First-principles data

amorphous Al2O3 with 7.2 OH per nm², full inhibitor layer of (diethylamino)trimethylsilane (bound by SiMe3(NEt2) + H* → SiC3H9* + C4H11N), 1.11 nm² cell, 2.7 molecules per nm² by rev-vdW-DF2//r2SCAN+rVV10 (remark: r2SCAN+rVV10 missed its lab check on layers' densities and losses; one patch of a glass that a learned potential made; the slab has a lower form; this layer may not form) -> mean ΔE_rxn per molecule -0.99 eV, reaction energy of putting back the most weakly held molecule -0.89 eV
amorphous HfO2 surface bearing 6.7 OH groups per nm², full inhibitor layer of 3-hexyne (bound by hexyne + H* → C6H11*), 1.19 nm² cell, 2.5 molecules per nm² by HSE06-D3(BJ)//r2SCAN+rVV10 (remark: r2SCAN+rVV10 missed its lab check on layers' densities and losses; one patch of a glass that a learned potential made; this layer may not form) -> mean ΔE_rxn per molecule -1.93 eV, reaction energy of putting back the most weakly held molecule -1.82 eV
clean (110) facet of Mo, full inhibitor layer of trichloro(propyl)silane (bound by Si(nPr)Cl3 → SiC3H7* + 3 Cl*), 1.54 nm² cell, 2.0 molecules per nm² by RPBE//r2SCAN+rVV10 (remark: r2SCAN+rVV10 missed its lab check on layers' densities and losses; the first product reacted further) -> mean ΔE_rxn per molecule -2.96 eV, reaction energy of putting back the most weakly held molecule -1.94 eV
clean (110) facet of W, full inhibitor layer of (diethylamino)trimethylsilane (bound by SiMe3(NEt2) → SiC7H18N* + ½ H2), 1.48 nm² cell, 2.0 molecules per nm² by rev-vdW-DF2//r2SCAN+rVV10 (remark: r2SCAN+rVV10 missed its lab check on layers' densities and losses) -> mean ΔE_rxn per molecule -1.09 eV, reaction energy of putting back the most weakly held molecule -1.00 eV
clean (0001) facet of Ru, full inhibitor layer of acetone (bound by acetone → C3H5O* + ½ H2), 1.57 nm² cell, 4.4 molecules per nm² by optB88-vdW//r2SCAN+rVV10 (remark: r2SCAN+rVV10 missed its lab check on layers' densities and losses) -> mean ΔE_rxn per molecule -0.88 eV, reaction energy of putting back the most weakly held molecule -0.68 eV
clean (111) facet of Cu, full inhibitor layer of 1-hexene (bound by BuCHCH2 → C6H11* + ½ H2), 1.48 nm² cell, 2.7 molecules per nm² by RPBE//r2SCAN+rVV10 (remark: r2SCAN+rVV10 missed its lab check on layers' densities and losses; the full layer is unfavourable at 200 °C and 100 Pa) -> mean ΔE_rxn per molecule 1.44 eV, reaction energy of putting back the most weakly held molecule 1.63 eV
amorphous SiO2 surface bearing 4.1 OH groups per nm², full inhibitor layer of isopropanol (bound by iPrOH → C3H7O* + H*, opening a bond of the surface), 1.45 nm² cell, 1.4 molecules per nm² by HSE06-D3(BJ)//r2SCAN+rVV10 (remark: r2SCAN+rVV10 missed its lab check on layers' densities and losses; one more molecule would fit; one patch of a glass that a learned potential made; sensitive to the site; the slab has a lower form; this layer may not form) -> mean ΔE_rxn per molecule -1.29 eV
amorphous Si3N4 surface with 4.3 NH2 nm⁻² and 4.3 NH nm⁻², full inhibitor layer of acetic acid (bound by AcOH + NH2* → C2H3O2* + NH3), 1.16 nm² cell, 4.3 molecules per nm² by r2SCAN+rVV10 (remark: this method missed its lab check on layers' densities and losses; one patch of a glass that a learned potential made; the slab has a lower form) -> mean ΔE_rxn per molecule -0.56 eV, reaction energy of putting back the most weakly held molecule -0.46 eV